With PBE, we obtain for orthorhombic Sr$_2$CaF$_6$ (Immm, #71) (remark: doubtful: it includes the strain energy of another functional's geometry) an energy of formation of -3.92 eV/atom.

With PET-OMat-S (machine-learned potential), we obtain for rhombohedral SbBP$_2$ (R3m, #160) an energy of formation of 0.21 eV/atom.

With PET-OMAD-S (machine-learned potential), we obtain for trigonal ordered Cd$_{0.5}$Zn$_{0.5}$S$_{0.75}$Se$_{0.25}$ (P3m1, #156) an energy of formation of -0.67 eV/atom.

Calculations on monoclinic ordered Ge$_{0.5}$Si$_{4.5}$C (Cm, #8) with TPSS (remark: doubtful: it includes the strain energy of another functional's geometry) yield an energy of formation of 0.17 eV/atom.